Calculated properties

At the r²SCAN+U level, Ta2FeZn2O8 (C2/c, #15) shows a linear pressure coefficient of E_g of -35.2 meV/GPa, a calculated slope of E_g versus the natural logarithm of volume of 5.01 eV, a calculated volume deformation potential of the minimum direct band gap of 4.49 eV, a logarithmic volume derivative of the magnetic moment of 0.06 and a hydrostatic bulk modulus of 143 GPa.
According to r²SCAN+rVV10, ZrGe2F8 (C2/m, #12) has a linear pressure coefficient of E_g of -118 meV/GPa, a calculated slope of E_g versus the natural logarithm of volume of 2.78 eV, a calculated volume deformation potential of the minimum direct band gap of 3.02 eV and a hydrostatic bulk modulus of 23.7 GPa.
At the r²SCAN+rVV10 level, C8H6EuNO8 (P-1, #2) shows a linear pressure coefficient of E_g of 18.1 meV/GPa, a calculated slope of E_g versus the natural logarithm of volume of -0.20 eV, a calculated volume deformation potential of the minimum direct band gap of -0.17 eV, a logarithmic volume derivative of the magnetic moment of 0.01 and a hydrostatic bulk modulus of 10.8 GPa.
According to r²SCAN, Cd4Be3Si3O12S (P-43n) has a linear pressure coefficient of E_g of 40.9 meV/GPa, a calculated slope of E_g versus the natural logarithm of volume of -5.05 eV, a calculated volume deformation potential of the minimum direct band gap of -5.27 eV and a hydrostatic bulk modulus of 123 GPa.
According to r²SCAN+U+rVV10, C2H14CuF8N2O4V2 (P-1, #2) has a linear pressure coefficient of E_g of 22.4 meV/GPa, a calculated slope of E_g versus the natural logarithm of volume of -0.83 eV, a calculated volume deformation potential of the minimum direct band gap of -0.87 eV, a logarithmic volume derivative of the magnetic moment of 0.05 and a hydrostatic bulk modulus of 37.1 GPa.
According to r²SCAN, FeCaBaN2 (C2/m, #12) has a linear pressure coefficient of E_g of -3.8 meV/GPa, a calculated slope of E_g versus the natural logarithm of volume of 0.21 eV, a calculated volume deformation potential of the minimum direct band gap of -0.35 eV, a logarithmic volume derivative of the magnetic moment of 0.36 and a hydrostatic bulk modulus of 55.6 GPa.
According to r²SCAN+rVV10, C4H9NO4S (Pc) has a linear pressure coefficient of E_g of 22.6 meV/GPa, a calculated slope of E_g versus the natural logarithm of volume of -0.35 eV, a calculated volume deformation potential of the minimum direct band gap of 1.16 eV and a hydrostatic bulk modulus of 15.3 GPa.
At the r²SCAN level, Ag4SF (P-1, #2) shows a linear pressure coefficient of E_g of 2.6 meV/GPa, a calculated slope of E_g versus the natural logarithm of volume of -0.17 eV, a calculated volume deformation potential of the minimum direct band gap of 2.18 eV and a hydrostatic bulk modulus of 63.1 GPa.
According to r²SCAN+rVV10, BiSr4NTe (I4mm, #107) has a linear pressure coefficient of E_g of -53.1 meV/GPa, a calculated slope of E_g versus the natural logarithm of volume of 2.22 eV, a calculated volume deformation potential of the minimum direct band gap of 2.72 eV and a hydrostatic bulk modulus of 41.8 GPa.
According to r²SCAN, ZnNaAs (P4/nmm, #129) has a linear pressure coefficient of E_g of 33.2 meV/GPa, a calculated slope of E_g versus the natural logarithm of volume of -1.43 eV, a calculated volume deformation potential of the minimum direct band gap of -1.43 eV and a hydrostatic bulk modulus of 43.0 GPa.
At the r²SCAN level, Pd3TlO4 (Fm-3m, #225) shows a linear pressure coefficient of E_g of 17.0 meV/GPa, a calculated slope of E_g versus the natural logarithm of volume of -2.74 eV, a calculated volume deformation potential of the minimum direct band gap of -1.99 eV and a hydrostatic bulk modulus of 161 GPa.
According to r²SCAN, CsYB4H16 (I4_1/a, #88) has a linear pressure coefficient of E_g of -141 meV/GPa, a calculated slope of E_g versus the natural logarithm of volume of 1.18 eV, a calculated volume deformation potential of the minimum direct band gap of 1.10 eV and a hydrostatic bulk modulus of 8.3 GPa.